We ran r²SCAN+rVV10 on an unsupported (0001) film of hexagonal (P-3m1) La2O3, 8 cation layers thick (orientation given in the axes of a 3.9 × 3.9 × 6.1 Å cell, both faces clean) (remark: this method missed its lab check) and found that its interlayer relaxation between cation layers 1 and 2 relative to the bulk (numbered from the surface, averaged over both faces) is 0.2 %, its interlayer relaxation between cation layers 2 and 3 relative to the bulk (numbered from the surface, averaged over both faces) is 0.1 %, its interlayer relaxation between cation layers 3 and 4 relative to the bulk (numbered from the surface, averaged over both faces) is 0.1 % and its interlayer relaxation between cation layers 4 and 5 relative to the bulk (numbered from the surface, averaged over both faces) is 0.0 %.